PET-OMAD-S (machine-learned potential) predicts that LaCuIn3 (I4mm) has a Voigt–Reuss–Hill shear modulus of 28.33 GPa, a Young's modulus (Voigt–Reuss–Hill average) of 74.25 GPa, a C11 of 96.08 GPa, a C12 of 46.28 GPa, a C13 of 51.42 GPa and a C33 of 97.45 GPa.
LDA gives a (001)-oriented surface of IrRh8 (I4/mmm) (7.6 Å thin film) (remark: doubtful: it includes the strain energy of another functional's geometry) a surface energy σ of 3.29 J m⁻².
LDA predicts that a (010)-oriented surface of Ag3Zn3Ga2 (C2/m) (5.1 Å thin film) has an electron work function of 4.02 eV.
r²SCAN+D4 gives neutral antisite As on the Si sublattice (As_{Si}) (site 2 of 3) in a sheet of SiAs (36-site supercell, μ_As at the As-rich limit) an E_f of 1.23 eV.
AM05 gives a Te dopant on an I site (Te_{I}) in BaH4O2I2 (C2/c) (1/8 substitution) (remark: doubtful: it includes the strain energy of another functional's geometry) a substitutional energy of 2.28 eV.
PBEsol+DMFT predicts that a (11-20)-oriented surface of NiTeS2 (R-3m) (3.4 Å thin film) has a maximum PM-phase persistent d-shell moment of 0.166 Bohr magnetons, a maximum instantaneous local moment of a d shell of 1.115 Bohr magnetons and a m*/m_band of 1.279.
PBEsol predicts that Mo2Mn2VCo (C2/m) has a N(E) within ~0.4 eV of E_F of 1.227 states/eV per atom, a Voigt–Reuss–Hill shear modulus of 122.8 GPa, a Young's modulus (Voigt–Reuss–Hill average) of 322.0 GPa, a highest Γ-point phonon frequency of the simulation cell of 369.2 cm^-1, an energy relative to the composition-weighted average of Mo2Mn3Co and Mo2V3Co in their R-3m forms of -35.64 meV per atom and a polycrystalline Poisson's ratio ν (Hill average) of 0.311.
PBEsol gives MnPt9Sn2 (P4/mmm) a N(E) within ~0.4 eV of E_F of 0.633 states/eV per atom, a DOS spin polarization near E_F of 23.99 % and a maximum local spin moment of 3.888 Bohr magnetons.
HSE06 predicts that the (001) surface of HfMoGe (Pnma) (16.5 Å film) has an electron work function of 4.39 eV.
SOGGA predicts that a (100)-oriented surface of WRh3 (I4/mmm) (9.5 Å thin film) has a N(E) within ~0.2 eV of E_F of 0.909 states/eV per atom.
HSE06 predicts that a (010)-oriented surface of Ca3Pd2Sn3 (C2/m) (11.5 Å thin film) has an electron work function of 4.02 eV.
WC predicts that a (110)-oriented surface of WIr (P4/mmm) (9.7 Å thin film) (remark: doubtful: it includes the strain energy of another functional's geometry) has a surface energy σ of 3.95 J m⁻².